Relaxed structures from a DFT study of these cases:
- MoCl5 adsorbed on Si0.5Ge0.5(100)-(2×1), with one H on each dimer atom
- the reaction Ge-H* + MoCl5 → Ge-MoCl4* + HCl on Si0.5Ge0.5(100)-(2×1), with one H on each dimer atom
- the reaction Si-H* + MoCl5 → Si-Cl* + MoHCl4 on Si0.5Ge0.5(100)-(2×1), with one H on each dimer atom
- the reaction Ge-H* + MoCl5 → Ge-Cl* + MoHCl4 on Si0.5Ge0.5(100)-(2×1), with one H on each dimer atom
- the reaction Si-H* + MoCl5 → Si-MoCl4* + HCl on Si0.5Ge0.5(100)-(2×1), with one H on each dimer atom
- the reaction MoCl5 → MoCl5* (in which the surface's Si-Ge bond parts) on Si0.5Ge0.5(100)-(2×1), with one H on each dimer atom
- the reaction MoCl5 → MoCl4* + Cl* (opening one of the surface's Si-Ge bonds) on Si0.5Ge0.5(100)-(2×1), with one H on each dimer atom

They can include metastable forms and reference structures, such as a clean host or a free molecule. Learned potentials proposed many of the starting structures, and made any amorphous part.

A slab (Cl5Ge28H24MoSi28, net moment 1 μB), relaxed in r2SCAN+rVV10 with the first 32 atoms held:
86
Lattice="11.0667 0 0 0 11.0667 0 0 0 30" pbc="T T F"
H 3.598 0.842 6.015
H 9.121 0.841 6.006
H 4.704 1.916 6.021
H 10.257 1.954 6.036
H 0.807 3.582 6.037
H 6.372 3.599 6.017
H 1.93 4.685 6.029
H 7.483 4.721 6.046
H 9.133 6.326 6.044
H 3.584 6.371 6
H 4.724 7.488 6.036
H 10.237 7.505 6.044
H 0.831 9.102 6.049
H 6.342 9.119 6.042
H 1.928 10.234 6.017
H 7.467 10.225 6.018
Ge 2.767 0 6.959
Ge 8.3 0 6.959
Si 0 2.767 6.959
Ge 5.533 2.767 6.959
Ge 2.767 5.533 6.959
Si 8.3 5.533 6.959
Si 0 8.3 6.959
Si 5.533 8.3 6.959
Si 1.383 1.383 8.343
Ge 6.917 1.383 8.343
Si 4.15 4.15 8.343
Ge 9.683 4.15 8.343
Si 1.383 6.917 8.343
Si 6.917 6.917 8.343
Ge 4.15 9.683 8.343
Ge 9.683 9.683 8.343
Si 2.726 2.806 9.671
Si 0.05 5.511 9.704
Ge 5.532 5.534 9.724
Ge 2.751 8.28 9.746
Si 8.258 8.304 9.684
Si 5.551 11.047 9.716
Ge 11.063 0.046 9.762
Ge 8.332 2.741 9.792
Ge 4.113 1.379 10.984
Ge 9.669 6.908 10.981
Si 1.369 4.121 11.131
Si 6.933 4.163 11.066
Si 1.391 9.704 11.061
Si 9.714 1.397 11.235
Ge 4.162 6.919 11.225
Ge 6.913 9.667 11.166
Ge 5.525 2.774 12.368
Si 8.279 5.559 12.353
Ge 11.046 8.331 12.37
Si 2.761 11.062 12.362
Si 0.05 2.752 12.584
Ge 2.721 5.487 12.613
Si 5.541 8.315 12.636
Ge 8.353 11.045 12.646
Si 1.458 1.28 13.849
Ge 9.674 4.263 13.83
Si 6.993 6.858 13.845
Si 4.082 9.777 13.826
Ge 6.803 1.387 13.932
Ge 1.279 6.98 13.919
Si 9.788 9.605 13.942
Ge 4.205 4.069 13.953
Ge 7.729 3.368 14.979
Si 4.971 0.441 15.142
Si 6.028 5.114 15.103
Ge 8.796 7.784 15.147
Ge 2.281 8.857 15.108
Si 0.532 10.568 15.097
Ge 3.252 2.176 15.176
Si 10.528 6.062 15.159
H 8.215 3.073 16.452
H 5.754 5.464 16.524
H 10.887 5.66 16.545
H 2.693 8.505 16.545
H 0.243 10.93 16.507
H 5.318 11.056 16.514
H 2.83 2.532 16.606
H 8.36 8.145 16.571
Cl 8.389 0.367 17.023
Cl 10.676 2.637 17.258
Mo 8.584 2.363 18.214
Cl 6.276 2.454 18.216
Cl 8.554 4.639 18.605
Cl 9.116 1.557 20.214

A slab (Cl5Ge28H24MoSi28, net moment 1 μB), relaxed in r2SCAN+rVV10 with the first 32 atoms held:
86
Lattice="11.0667 0 0 0 11.0667 0 0 0 30" pbc="T T F"
H 3.598 0.842 6.015
H 9.121 0.841 6.006
H 4.704 1.916 6.021
H 10.257 1.954 6.036
H 0.807 3.582 6.037
H 6.372 3.599 6.017
H 1.93 4.685 6.029
H 7.483 4.721 6.046
H 9.133 6.326 6.044
H 3.584 6.371 6
H 4.724 7.488 6.036
H 10.237 7.505 6.044
H 0.831 9.102 6.049
H 6.342 9.119 6.042
H 1.928 10.234 6.017
H 7.467 10.225 6.018
Ge 2.767 0 6.959
Ge 8.3 0 6.959
Si 0 2.767 6.959
Ge 5.533 2.767 6.959
Ge 2.767 5.533 6.959
Si 8.3 5.533 6.959
Si 0 8.3 6.959
Si 5.533 8.3 6.959
Si 1.383 1.383 8.343
Ge 6.917 1.383 8.343
Si 4.15 4.15 8.343
Ge 9.683 4.15 8.343
Si 1.383 6.917 8.343
Si 6.917 6.917 8.343
Ge 4.15 9.683 8.343
Ge 9.683 9.683 8.343
Si 2.723 2.807 9.676
Si 0.049 5.514 9.704
Ge 5.535 5.533 9.725
Ge 2.752 8.278 9.747
Si 8.259 8.304 9.691
Si 5.551 11.046 9.715
Ge 11.064 0.045 9.766
Ge 8.334 2.739 9.791
Ge 4.125 1.387 10.981
Ge 9.662 6.896 10.987
Si 1.362 4.128 11.133
Si 6.936 4.161 11.062
Si 1.395 9.702 11.064
Si 9.715 1.397 11.236
Ge 4.162 6.92 11.224
Ge 6.909 9.673 11.168
Ge 5.542 2.77 12.369
Si 8.286 5.535 12.364
Ge 11.048 8.319 12.371
Si 2.782 11.058 12.356
Si 0.027 2.774 12.591
Ge 2.724 5.486 12.617
Si 5.546 8.309 12.641
Ge 8.331 0.001 12.654
Si 1.48 1.317 13.811
Si 6.993 6.839 13.834
Si 4.098 9.78 13.839
Ge 4.221 4.07 13.937
Ge 9.626 4.236 13.878
Ge 1.277 6.97 13.931
Si 9.744 9.587 13.924
Ge 6.827 1.448 13.959
Si 0.558 10.541 14.933
Si 4.994 0.458 15.138
Si 6.047 5.092 15.1
Ge 2.298 8.844 15.122
Ge 3.267 2.185 15.172
Ge 7.755 3.346 15.188
Si 10.521 6.045 15.168
Ge 8.785 7.762 15.154
H 0.244 11.032 16.33
H 5.344 0.033 16.522
H 5.689 5.517 16.485
H 2.84 2.563 16.59
H 8.128 3.041 16.638
H 10.874 5.649 16.559
H 8.315 8.125 16.561
H 2.651 8.554 16.583
Cl 8.7 0.107 17.037
Cl 10.928 2.432 17.376
Mo 10.714 0.256 18.184
Cl 10.778 8.999 18.186
Cl 1.943 0.196 18.372
Cl 10.017 0.678 20.244

A slab (Cl5Ge28H24MoSi28, net moment 1 μB), relaxed in r2SCAN+rVV10 with the first 32 atoms held:
86
Lattice="11.0667 0 0 0 11.0667 0 0 0 30" pbc="T T F"
H 3.598 0.842 6.015
H 9.121 0.841 6.006
H 4.704 1.916 6.021
H 10.257 1.954 6.036
H 0.807 3.582 6.037
H 6.372 3.599 6.017
H 1.93 4.685 6.029
H 7.483 4.721 6.046
H 9.133 6.326 6.044
H 3.584 6.371 6
H 4.724 7.488 6.036
H 10.237 7.505 6.044
H 0.831 9.102 6.049
H 6.342 9.119 6.042
H 1.928 10.234 6.017
H 7.467 10.225 6.018
Ge 2.767 0 6.959
Ge 8.3 0 6.959
Si 0 2.767 6.959
Ge 5.533 2.767 6.959
Ge 2.767 5.533 6.959
Si 8.3 5.533 6.959
Si 0 8.3 6.959
Si 5.533 8.3 6.959
Si 1.383 1.383 8.343
Ge 6.917 1.383 8.343
Si 4.15 4.15 8.343
Ge 9.683 4.15 8.343
Si 1.383 6.917 8.343
Si 6.917 6.917 8.343
Ge 4.15 9.683 8.343
Ge 9.683 9.683 8.343
Si 2.724 2.804 9.675
Si 0.049 5.512 9.708
Ge 5.534 5.534 9.724
Si 8.26 8.304 9.69
Si 5.553 11.047 9.721
Ge 11.063 0.046 9.767
Ge 8.333 2.74 9.797
Ge 2.751 8.28 9.75
Ge 4.119 1.384 10.985
Ge 9.666 6.902 10.989
Si 1.358 4.116 11.133
Si 6.932 4.165 11.066
Si 1.392 9.702 11.067
Si 9.71 1.392 11.241
Ge 4.167 6.924 11.223
Ge 6.924 9.68 11.172
Ge 5.537 2.77 12.37
Si 8.284 5.546 12.364
Ge 11.037 8.333 12.377
Si 2.771 11.061 12.361
Si 0.029 2.755 12.605
Ge 2.72 5.483 12.607
Si 5.555 8.319 12.641
Ge 8.346 11.063 12.687
Si 1.46 1.277 13.839
Si 6.999 6.856 13.841
Si 4.101 9.782 13.827
Ge 4.213 4.075 13.936
Ge 9.621 4.232 13.866
Ge 1.281 6.972 13.91
Ge 6.821 1.45 13.971
Si 9.79 9.606 13.97
Si 4.979 0.463 15.145
Si 6.031 5.116 15.096
Ge 2.302 8.843 15.102
Si 0.563 10.552 15.091
Ge 3.249 2.185 15.162
Ge 7.733 3.375 15.181
Si 10.529 6.039 15.153
Ge 8.805 7.767 15.162
H 5.304 0.039 16.533
H 5.672 5.535 16.481
H 10.894 5.632 16.54
H 2.709 8.488 16.539
H 0.34 10.909 16.509
Cl 8.465 0.16 16.551
H 2.816 2.548 16.588
H 8.094 3.123 16.64
H 8.365 8.099 16.589
Cl 10.653 2.337 17.651
Mo 9.3 0.854 18.7
Cl 9.994 9.814 19.04
Cl 7.216 1.525 19.195
Cl 10.091 1.539 20.748

A slab (Cl5Ge28H24MoSi28, net moment 1 μB), relaxed in r2SCAN+rVV10 with the first 32 atoms held:
86
Lattice="11.0667 0 0 0 11.0667 0 0 0 30" pbc="T T F"
H 3.598 0.842 6.015
H 9.121 0.841 6.006
H 4.704 1.916 6.021
H 10.257 1.954 6.036
H 0.807 3.582 6.037
H 6.372 3.599 6.017
H 1.93 4.685 6.029
H 7.483 4.721 6.046
H 9.133 6.326 6.044
H 3.584 6.371 6
H 4.724 7.488 6.036
H 10.237 7.505 6.044
H 0.831 9.102 6.049
H 6.342 9.119 6.042
H 1.928 10.234 6.017
H 7.467 10.225 6.018
Ge 2.767 0 6.959
Ge 8.3 0 6.959
Si 0 2.767 6.959
Ge 5.533 2.767 6.959
Ge 2.767 5.533 6.959
Si 8.3 5.533 6.959
Si 0 8.3 6.959
Si 5.533 8.3 6.959
Si 1.383 1.383 8.343
Ge 6.917 1.383 8.343
Si 4.15 4.15 8.343
Ge 9.683 4.15 8.343
Si 1.383 6.917 8.343
Si 6.917 6.917 8.343
Ge 4.15 9.683 8.343
Ge 9.683 9.683 8.343
Si 2.725 2.806 9.678
Si 0.052 5.513 9.706
Ge 5.532 5.533 9.722
Ge 2.754 8.277 9.739
Si 8.26 8.301 9.692
Si 5.551 11.046 9.719
Ge 11.063 0.047 9.761
Ge 8.33 2.741 9.785
Ge 4.119 1.384 10.991
Ge 9.669 6.898 10.991
Si 1.369 4.128 11.14
Si 6.938 4.168 11.06
Si 1.392 9.695 11.05
Si 9.712 1.404 11.226
Ge 4.158 6.92 11.218
Ge 6.908 9.667 11.174
Ge 5.546 2.775 12.37
Si 8.288 5.539 12.363
Ge 11.059 8.319 12.369
Si 2.77 11.041 12.351
Si 0.023 2.776 12.583
Ge 2.718 5.506 12.624
Si 5.537 8.298 12.639
Ge 8.348 11.063 12.638
Si 1.421 1.264 13.797
Si 6.993 6.837 13.835
Si 4.079 9.758 13.838
Ge 6.848 1.446 13.943
Ge 4.251 4.127 13.948
Ge 9.634 4.244 13.877
Si 9.789 9.613 13.908
Ge 1.281 6.989 13.953
Ge 3.309 2.141 14.972
Si 5.028 0.422 15.108
Si 6.088 5.094 15.144
Ge 8.788 7.798 15.11
Ge 2.269 8.875 15.149
Si 0.509 10.583 15.096
Ge 7.783 3.329 15.191
Si 10.508 6.069 15.159
H 2.777 2.454 16.424
H 5.312 0.06 16.524
H 5.749 5.547 16.518
H 8.35 8.177 16.531
H 0.151 11.003 16.478
H 8.195 2.974 16.626
H 10.804 5.711 16.569
H 2.68 8.538 16.587
Cl 2.676 5.145 17.036
Cl 0.373 2.912 17.362
Cl 4.822 3.024 18.133
Mo 2.513 3.142 18.217
Cl 2.525 0.859 18.562
Cl 2.105 3.925 20.254

A slab (Cl5Ge28H24MoSi28, net moment 1 μB), relaxed in r2SCAN+rVV10 with the first 32 atoms held:
86
Lattice="11.0667 0 0 0 11.0667 0 0 0 30" pbc="T T F"
H 3.598 0.842 6.015
H 9.121 0.841 6.006
H 4.704 1.916 6.021
H 10.257 1.954 6.036
H 0.807 3.582 6.037
H 6.372 3.599 6.017
H 1.93 4.685 6.029
H 7.483 4.721 6.046
H 9.133 6.326 6.044
H 3.584 6.371 6
H 4.724 7.488 6.036
H 10.237 7.505 6.044
H 0.831 9.102 6.049
H 6.342 9.119 6.042
H 1.928 10.234 6.017
H 7.467 10.225 6.018
Ge 2.767 0 6.959
Ge 8.3 0 6.959
Si 0 2.767 6.959
Ge 5.533 2.767 6.959
Ge 2.767 5.533 6.959
Si 8.3 5.533 6.959
Si 0 8.3 6.959
Si 5.533 8.3 6.959
Si 1.383 1.383 8.343
Ge 6.917 1.383 8.343
Si 4.15 4.15 8.343
Ge 9.683 4.15 8.343
Si 1.383 6.917 8.343
Si 6.917 6.917 8.343
Ge 4.15 9.683 8.343
Ge 9.683 9.683 8.343
Si 5.54 0.005 9.71
Si 2.741 2.803 9.676
Si 0.04 5.517 9.706
Ge 5.53 5.533 9.723
Ge 2.752 8.275 9.741
Si 8.267 8.285 9.685
Ge 11.06 0.047 9.759
Ge 8.332 2.739 9.791
Ge 4.143 1.417 11.029
Ge 9.647 6.877 11.024
Si 1.391 9.7 11.048
Si 1.372 4.128 11.108
Si 6.929 4.161 11.064
Ge 6.909 9.678 11.111
Si 9.717 1.401 11.235
Ge 4.156 6.912 11.225
Si 2.765 11.061 12.341
Ge 5.578 2.808 12.446
Si 8.254 5.499 12.408
Ge 11.057 8.316 12.364
Si 0.059 2.774 12.562
Ge 2.709 5.474 12.616
Si 5.544 8.349 12.577
Ge 8.338 11.028 12.605
Si 1.461 1.286 13.807
Si 6.993 6.916 13.8
Si 4.07 9.768 13.806
Ge 9.653 4.211 13.878
Ge 1.279 6.98 13.938
Si 9.785 9.609 13.901
Ge 6.848 1.379 13.951
Ge 4.189 4.066 14.003
Si 4.993 0.41 15.108
Si 5.372 5.84 15.103
Ge 8.801 7.8 15.126
Ge 2.258 8.883 15.113
Si 0.505 10.601 15.063
Ge 3.252 2.125 15.175
Si 10.514 6.051 15.152
Ge 8.209 2.858 15.298
H 4.357 6.881 15.412
H 9.077 2.046 16.289
H 8.356 8.184 16.543
H 0.162 11.015 16.453
H 5.33 11.005 16.48
H 2.784 2.41 16.606
H 10.844 5.673 16.555
H 2.672 8.558 16.555
Cl 6.244 5.514 17.024
Cl 2.916 5.295 17.495
Cl 5.671 2.468 18.035
Mo 4.543 4.3 18.731
Cl 3.14 3.224 20.145
Cl 5.597 5.574 20.243

A slab (Cl5Ge28H24MoSi28, net moment 1 μB), relaxed in r2SCAN+rVV10 with the first 32 atoms held:
86
Lattice="11.0667 0 0 0 11.0667 0 0 0 30" pbc="T T F"
H 3.598 0.842 6.015
H 9.121 0.841 6.006
H 4.704 1.916 6.021
H 10.257 1.954 6.036
H 0.807 3.582 6.037
H 6.372 3.599 6.017
H 1.93 4.685 6.029
H 7.483 4.721 6.046
H 9.133 6.326 6.044
H 3.584 6.371 6
H 4.724 7.488 6.036
H 10.237 7.505 6.044
H 0.831 9.102 6.049
H 6.342 9.119 6.042
H 1.928 10.234 6.017
H 7.467 10.225 6.018
Ge 2.767 0 6.959
Ge 8.3 0 6.959
Si 0 2.767 6.959
Ge 5.533 2.767 6.959
Ge 2.767 5.533 6.959
Si 8.3 5.533 6.959
Si 0 8.3 6.959
Si 5.533 8.3 6.959
Si 1.383 1.383 8.343
Ge 6.917 1.383 8.343
Si 4.15 4.15 8.343
Ge 9.683 4.15 8.343
Si 1.383 6.917 8.343
Si 6.917 6.917 8.343
Ge 4.15 9.683 8.343
Ge 9.683 9.683 8.343
Si 2.726 2.805 9.677
Si 0.05 5.515 9.709
Ge 5.533 5.537 9.72
Ge 2.749 8.281 9.744
Si 8.258 8.304 9.695
Si 5.551 11.046 9.721
Ge 11.063 0.043 9.762
Ge 8.333 2.736 9.786
Ge 4.121 1.384 10.991
Ge 9.668 6.905 10.997
Si 1.369 4.128 11.134
Si 6.93 4.156 11.051
Si 1.396 9.704 11.062
Si 9.706 1.387 11.229
Ge 4.168 6.932 11.216
Ge 6.91 9.669 11.179
Si 8.28 5.529 12.349
Ge 5.542 2.772 12.37
Ge 11.049 8.338 12.385
Si 2.776 11.051 12.365
Si 0.032 2.751 12.569
Ge 2.741 5.501 12.608
Si 5.531 8.321 12.655
Ge 8.329 11.065 12.668
Si 1.453 1.285 13.807
Ge 9.629 4.211 13.838
Si 6.961 6.814 13.825
Ge 4.232 4.088 13.936
Ge 1.315 6.998 13.923
Si 4.087 9.791 13.871
Ge 6.82 1.447 13.966
Si 9.793 9.645 13.958
Ge 8.855 7.703 14.988
Si 4.963 0.5 15.144
Ge 3.23 2.21 15.126
Si 6.065 5.07 15.134
Si 10.579 5.996 15.109
Si 0.534 10.61 15.116
Ge 7.78 3.33 15.186
Ge 2.274 8.882 15.158
H 0.229 0.015 16.491
H 5.712 5.485 16.519
H 10.856 5.642 16.529
H 8.385 7.78 16.494
H 5.243 0.164 16.561
H 2.789 2.567 16.553
H 8.204 3.008 16.621
H 2.671 8.52 16.595
Cl 8.213 10.91 16.767
Cl 5.945 8.543 16.992
Mo 7.975 8.91 18.02
Cl 10.259 8.775 18.085
Cl 7.841 6.838 19.051
Cl 7.329 10.023 19.861

A slab (Cl4Ge28H23MoSi28, net moment 1 μB), relaxed in r2SCAN+rVV10 with the first 32 atoms held:
84
Lattice="11.0667 0 0 0 11.0667 0 0 0 30" pbc="T T F"
H 3.598 0.842 6.015
H 9.121 0.841 6.005
H 4.704 1.916 6.021
H 10.257 1.954 6.036
H 0.807 3.582 6.037
H 6.372 3.599 6.017
H 1.93 4.685 6.029
H 7.483 4.721 6.046
H 9.133 6.326 6.044
H 3.584 6.371 6
H 4.724 7.489 6.036
H 10.237 7.505 6.044
H 0.831 9.102 6.049
H 6.342 9.119 6.042
H 1.928 10.234 6.017
H 7.467 10.225 6.018
Ge 2.767 0 6.959
Ge 8.3 0 6.959
Si 0 2.767 6.959
Ge 5.533 2.767 6.959
Ge 2.767 5.533 6.959
Si 8.3 5.533 6.959
Si 0 8.3 6.959
Si 5.533 8.3 6.959
Si 1.383 1.383 8.343
Ge 6.917 1.383 8.343
Si 4.15 4.15 8.343
Ge 9.683 4.15 8.343
Si 1.383 6.917 8.343
Si 6.917 6.917 8.343
Ge 4.15 9.683 8.343
Ge 9.683 9.683 8.343
Si 2.726 2.808 9.677
Si 0.053 5.512 9.703
Ge 5.532 5.531 9.722
Ge 2.753 8.275 9.74
Si 8.26 8.303 9.688
Si 5.551 11.048 9.714
Ge 11.064 0.048 9.76
Ge 8.329 2.741 9.787
Ge 4.118 1.384 10.987
Ge 9.668 6.899 10.983
Si 1.394 9.698 11.05
Si 1.368 4.127 11.139
Si 6.932 4.166 11.065
Si 9.718 1.408 11.227
Ge 4.159 6.914 11.222
Ge 6.909 9.67 11.168
Si 2.768 11.052 12.347
Ge 5.543 2.759 12.378
Si 8.288 5.542 12.355
Ge 11.057 8.322 12.36
Ge 8.348 -0.001 12.63
Si 0.032 2.776 12.585
Ge 2.719 5.494 12.632
Si 5.537 8.302 12.629
Si 1.444 1.279 13.804
Si 6.991 6.841 13.823
Si 4.084 9.769 13.823
Ge 9.637 4.25 13.866
Ge 1.28 6.993 13.944
Si 9.785 9.614 13.9
Ge 6.854 1.444 13.951
Ge 4.244 4.098 13.962
Si 5.033 0.421 15.105
Ge 3.267 2.116 15.123
Si 6.093 5.092 15.127
Si 10.503 6.081 15.146
Ge 8.78 7.805 15.103
Ge 2.271 8.885 15.123
Si 0.511 10.588 15.072
Ge 7.793 3.334 15.183
H 5.758 5.563 16.499
H 8.344 8.181 16.527
H 0.167 10.985 16.466
H 5.346 11.057 16.496
Cl 0.571 2.993 16.618
H 8.206 2.993 16.62
H 10.805 5.746 16.564
H 2.678 8.564 16.569
Cl 2.784 5.535 17.239
Mo 2.745 3.306 17.336
Cl 4.979 2.879 17.707
Cl 2.231 2.153 19.21

A slab (Cl4Ge28H23MoSi28, net moment 1 μB), relaxed in r2SCAN+rVV10 with the first 32 atoms held:
84
Lattice="11.0667 0 0 0 11.0667 0 0 0 30" pbc="T T F"
H 3.598 0.842 6.015
H 9.121 0.841 6.005
H 4.704 1.916 6.021
H 10.257 1.954 6.036
H 0.807 3.582 6.037
H 6.372 3.599 6.016
H 1.93 4.685 6.029
H 7.483 4.721 6.046
H 9.133 6.326 6.044
H 3.584 6.371 6
H 4.724 7.488 6.036
H 10.237 7.505 6.044
H 0.831 9.102 6.049
H 6.342 9.119 6.042
H 1.928 10.234 6.016
H 7.467 10.225 6.018
Ge 2.767 0 6.959
Ge 8.3 0 6.959
Si 0 2.767 6.959
Ge 5.533 2.767 6.959
Ge 2.767 5.533 6.959
Si 8.3 5.533 6.959
Si 0 8.3 6.959
Si 5.533 8.3 6.959
Si 1.383 1.383 8.343
Ge 6.917 1.383 8.343
Si 4.15 4.15 8.343
Ge 9.683 4.15 8.343
Si 1.383 6.917 8.343
Si 6.917 6.917 8.343
Ge 4.15 9.683 8.343
Ge 9.683 9.683 8.343
Si 2.727 2.808 9.676
Si 0.055 5.513 9.701
Ge 5.532 5.534 9.724
Ge 2.754 8.276 9.742
Si 8.256 8.303 9.688
Si 5.55 11.048 9.715
Ge 11.064 0.044 9.762
Ge 8.33 2.739 9.785
Ge 4.114 1.382 10.99
Ge 9.67 6.902 10.978
Si 1.375 4.132 11.135
Si 6.936 4.164 11.061
Si 1.397 9.698 11.055
Si 9.709 1.397 11.228
Ge 4.164 6.923 11.226
Ge 6.896 9.661 11.169
Si 8.288 5.546 12.347
Ge 5.552 2.765 12.373
Ge 11.054 8.32 12.361
Si 2.772 11.046 12.358
Si 0.038 2.767 12.564
Ge 2.73 5.507 12.632
Ge 8.331 11.049 12.631
Si 5.526 8.309 12.655
Si 1.45 1.287 13.794
Ge 9.644 4.239 13.836
Si 7.002 6.846 13.827
Ge 6.817 1.412 13.949
Ge 1.281 6.995 13.945
Si 9.77 9.6 13.903
Si 4.068 9.771 13.865
Ge 4.204 4.05 13.957
Si 4.975 0.452 15.143
Ge 7.822 3.28 15.15
Si 6.129 5.054 15.085
Si 10.521 6.045 15.14
Ge 8.801 7.777 15.128
Ge 2.227 8.901 15.141
Si 0.48 10.613 15.053
Ge 3.228 2.16 15.157
H 0.13 11.041 16.439
H 5.33 0.046 16.531
H 10.85 5.634 16.535
H 2.728 2.517 16.56
H 8.243 2.983 16.594
Cl 5.28 7.803 16.639
H 8.382 8.149 16.553
H 2.55 8.586 16.604
Cl 2.921 5.579 17.323
Mo 5.176 5.571 17.304
Cl 5.326 3.302 17.753
Cl 6.805 5.993 18.802

A slab (Cl5Ge28H24MoSi28, net moment 2 μB), relaxed in r2SCAN+rVV10 with the first 32 atoms held:
86
Lattice="11.0667 0 0 0 11.0667 0 0 0 30" pbc="T T F"
H 3.598 0.842 6.015
H 9.121 0.841 6.006
H 4.704 1.916 6.021
H 10.257 1.954 6.036
H 0.807 3.582 6.037
H 6.372 3.599 6.017
H 1.93 4.685 6.029
H 7.483 4.721 6.046
H 9.133 6.326 6.044
H 3.584 6.371 6
H 4.724 7.488 6.036
H 10.237 7.505 6.044
H 0.831 9.102 6.049
H 6.342 9.119 6.042
H 1.928 10.234 6.017
H 7.467 10.225 6.018
Ge 2.767 0 6.959
Ge 8.3 0 6.959
Si 0 2.767 6.959
Ge 5.533 2.767 6.959
Ge 2.767 5.533 6.959
Si 8.3 5.533 6.959
Si 0 8.3 6.959
Si 5.533 8.3 6.959
Si 1.383 1.383 8.343
Ge 6.917 1.383 8.343
Si 4.15 4.15 8.343
Ge 9.683 4.15 8.343
Si 1.383 6.917 8.343
Si 6.917 6.917 8.343
Ge 4.15 9.683 8.343
Ge 9.683 9.683 8.343
Si 2.724 2.809 9.674
Si 0.034 5.521 9.709
Ge 5.534 5.535 9.727
Ge 2.761 8.278 9.737
Si 8.259 8.296 9.695
Si 5.56 11.032 9.717
Ge 11.061 0.052 9.76
Ge 8.333 2.75 9.785
Ge 4.118 1.374 10.967
Ge 9.644 6.892 11.018
Si 1.401 9.704 11.037
Si 1.353 4.125 11.122
Si 6.939 4.168 11.066
Si 9.71 1.411 11.227
Ge 4.158 6.917 11.226
Ge 6.907 9.644 11.187
Ge 0.001 8.331 12.345
Si 2.771 11.06 12.343
Ge 5.544 2.771 12.354
Si 8.25 5.539 12.419
Si 0.034 2.773 12.59
Ge 2.722 5.485 12.61
Ge 8.346 11.061 12.63
Si 5.533 8.283 12.679
Si 1.476 1.302 13.805
Si 4.071 9.774 13.828
Ge 6.794 1.393 13.928
Ge 4.247 4.083 13.905
Ge 9.642 4.243 13.895
Si 6.976 6.831 13.944
Ge 1.282 6.982 13.913
Si 9.821 9.644 13.877
Si 4.958 0.443 15.131
Ge 3.276 2.204 15.15
Ge 7.749 3.268 15.136
Ge 8.849 7.851 15.109
Ge 2.269 8.867 15.115
Si 0.547 10.602 15.073
Si 10.53 6.082 15.163
Si 6.401 5.236 15.654
H 5.075 5.212 16.315
H 8.341 2.824 16.54
H 8.479 8.305 16.517
H 0.224 11.014 16.466
H 5.303 11.061 16.505
H 2.805 2.539 16.571
H 10.898 5.701 16.554
H 2.678 8.524 16.554
Cl 8.368 0.033 16.975
Cl 7.548 5.791 17.357
Cl 5.879 2.664 18.103
Mo 7.983 1.845 18.267
Cl 9.769 3.131 18.743
Cl 7.773 0.783 20.257

A slab (Cl5Ge28H24MoSi28, net moment 1 μB), relaxed in r2SCAN+rVV10 with the first 32 atoms held:
86
Lattice="11.0667 0 0 0 11.0667 0 0 0 30" pbc="T T F"
H 3.598 0.842 6.015
H 9.121 0.841 6.006
H 4.704 1.916 6.021
H 10.257 1.954 6.036
H 0.807 3.582 6.037
H 6.372 3.599 6.017
H 1.93 4.685 6.029
H 7.483 4.721 6.046
H 9.133 6.326 6.044
H 3.584 6.371 6
H 4.724 7.488 6.036
H 10.237 7.505 6.044
H 0.831 9.102 6.049
H 6.342 9.119 6.042
H 1.928 10.234 6.017
H 7.467 10.225 6.018
Ge 2.767 0 6.959
Ge 8.3 0 6.959
Si 0 2.767 6.959
Ge 5.533 2.767 6.959
Ge 2.767 5.533 6.959
Si 8.3 5.533 6.959
Si 0 8.3 6.959
Si 5.533 8.3 6.959
Si 1.383 1.383 8.343
Ge 6.917 1.383 8.343
Si 4.15 4.15 8.343
Ge 9.683 4.15 8.343
Si 1.383 6.917 8.343
Si 6.917 6.917 8.343
Ge 4.15 9.683 8.343
Ge 9.683 9.683 8.343
Si 5.538 0.003 9.709
Si 2.74 2.804 9.68
Si 0.029 5.521 9.701
Ge 5.53 5.536 9.722
Ge 2.753 8.278 9.739
Si 8.263 8.285 9.693
Ge -0.001 0.045 9.758
Ge 8.344 2.73 9.786
Ge 4.147 1.412 11.032
Si 6.943 4.157 11.044
Ge 9.641 6.872 11.036
Si 1.364 4.141 11.097
Si 1.396 9.703 11.051
Ge 6.89 9.67 11.119
Si 9.727 1.394 11.238
Ge 4.154 6.917 11.223
Ge 5.592 2.822 12.428
Si 8.232 5.491 12.419
Ge 11.06 8.318 12.359
Si 2.776 11.055 12.354
Si 0.077 2.776 12.558
Ge 2.695 5.488 12.6
Si 5.529 8.341 12.604
Ge 8.335 11.015 12.595
Si 1.506 1.315 13.813
Si 6.956 6.886 13.824
Si 4.051 9.764 13.844
Ge 6.825 1.353 13.935
Ge 4.191 4.09 13.946
Ge 9.699 4.246 13.871
Ge 1.288 7.013 13.945
Si 9.751 9.567 13.889
Si 0.389 10.709 15.042
Si 4.995 0.415 15.122
H 10.038 1.056 15.105
Si 5.327 5.817 15.14
Ge 8.788 7.746 15.119
Ge 3.32 2.158 15.159
Ge 8.554 2.528 15.191
Si 10.532 6.072 15.156
Ge 2.196 8.947 15.164
H 4.28 6.854 15.371
H 5.308 0.011 16.517
Cl 0.376 2.939 16.529
H 3.022 2.478 16.62
H 10.847 5.743 16.568
H 8.368 8.022 16.559
H 2.617 8.591 16.598
Cl 8.231 10.741 16.643
H 0.234 10.936 16.64
Mo 9.986 1.168 16.864
Cl 5.976 5.282 17.02
Cl 8.216 2.941 17.435
Cl 10.418 0.83 19.112
